Within r2SCAN+rVV10, HfZr3N2 (space group P-3m1) is found to have an energy of formation of -1.40 eV/atom.
Zn3BeO4 (space group Pmn21) was studied in DFT-HSE06, where its energy of formation equals -1.84 eV/atom.
Bi8CdGe7Se20 (space group P3m1) was studied in r2SCAN+rVV10, where its energy of formation equals -0.34 eV/atom.
Li9AgCd2 (space group P-3m1) was studied in DFT-PBEsol, where its energy of formation equals -0.15 eV/atom.
Within DFT-r2SCAN, WAlB (space group Cmcm) is found to have an energy of formation of -0.32 eV/atom.
Ni3RhAl4 (space group P4/mmm) was studied in DFT-r2SCAN, where its energy of formation equals -0.79 eV/atom.
Within DFT-r2SCAN, ZrTi5N2 (space group P3m1) is found to have an energy of formation of -0.96 eV/atom.
Zr3TlS (space group Cmcm) was studied in DFT-r2SCAN, where its energy of formation equals -0.86 eV/atom.
AgPt5Se8 (space group F-43m) was studied in DFT-r2SCAN, where its energy of formation equals -0.33 eV/atom.
Within DFT-r2SCAN, NpRu2Zn (space group P4/mmm) is found to have an energy of formation of -0.28 eV/atom.
Hf12Ti36C25 (space group P-31m) (spin-unpolarized) was studied in DFT-r2SCAN, where its energy of formation equals -0.71 eV/atom.
AgAuS2 (space group C2/m) was studied in DFT-r2SCAN, where its energy of formation equals -0.12 eV/atom.
Within DFT-HSE06, CaPb15Zr16O48 (space group Imm2) is found to have an energy of formation of -2.58 eV/atom.
Pt3In2Bi (space group P6/mmm) was studied in r2SCAN+rVV10, where its energy of formation equals -0.30 eV/atom.
Within B3LYP, scheelite-type BaWO4 (space group I41/a) is found to have an energy of formation of -2.91 eV/atom. When BaWO4 (I41/a) is measured, the formation enthalpy is -402 kcal/mol (298 K).
Within r2SCAN+rVV10, GeSiTe3 (space group P21/c) is found to have an energy of formation of -0.02 eV/atom.